First-principles data

aqueous [Ti(C2H6O7P2)(H2O)4]⁺, octahedral, doublet, ligand bound by 2 phosphoryl O, protonated at alcohol O and phosphoryl O ×2; ligand, in any protonation state: 1-hydroxyethane-1,1-diphosphonate by ωB97M-V/SMD//B3LYP-D4 with no outer waters -> lowest Ti–O(P) Wiberg bond order 0.46, max WBI(Ti–O_phosphoryl) to the ligand 0.69, Ti–O_w Wiberg bond index (min) 0.33, highest WBI among the Ti–H2O bonds 0.38